{"compound": "gamma-Ni", "system": "uniaxial [111] strain of +0.75%", "method": "MEAM (force field)", "energy relative to the unstrained cell [meV/atom]": 0.608, "uniaxial stress, positive in tension [GPa]": 2.371}
{"compound": "Cs2NaScCl6 double perovskite", "space_group": "Fm-3m", "system": "-2% biaxial strain in the (001) plane", "method": "PBEsol", "energy relative to the unstrained cell [meV/atom]": 3.820, "mean in-plane stress, positive in tension [GPa]": -1.147}
{"compound": "Ba2ZnSeO6", "space_group": "Fm-3m", "system": "+1.2% uniaxial strain along [001]", "method": "BEEF-vdW", "energy relative to the unstrained cell [meV/atom]": 0.171, "uniaxial stress, positive in tension [GPa]": 0.482}
{"compound": "Mn2AlB2 MAB phase", "space_group": "Cmmm, no. 65", "system": "-1.2% (100) biaxial strain", "method": "SevenNet-0 (machine-learned potential)", "energy relative to the unstrained cell [meV/atom]": 1.662, "mean in-plane stress, positive in tension [GPa]": -2.489}